DFT results

| Formula | Space group | System | Method | Remark | Result |
|---|---|---|---|---|---|
| monoclinic ZrO2 | P21/c, No. 14 | defect pair of the hydrogen interstitial and the fluorine interstitial (H_{i}–F_{i}), charge +1, spin 1/2, about C1 symmetry, nucleus: Zr with 7 O at 2.06 to 2.33 Å and 1 F at 2.25 Å, 2.23 Å from the atom with the most spin | HSE06 | - | ⁹¹Zr quadrupole coupling constant CQ 27.8 MHz; η_EFG 0.25; Voronoi spin population of the atom -0.003 electrons; s-orbital spin population in the atom's PAW sphere -0.001 electrons; integrated d spin density inside the atomic PAW sphere -0.003 electrons |
| HfZrO4 | Pc | vacancy of O next to a vacancy of O, polar orthorhombic phase, Hf and Zr in alternate (001) planes, charge -1, spin 1/2, on the O site with 2 Hf and 2 Zr at a mean 2.19 Å and the O site with 2 Hf and 2 Zr at a mean 2.19 Å, about C1 symmetry, nucleus: Zr with 6 O at 2.09 to 2.33 Å, 3.44 Å from the atom with the most spin | PBEsol on HSE06 geometries | not checked against measurements; this charge is never the stable one | ⁹¹Zr quadrupole coupling constant CQ -20.2 MHz |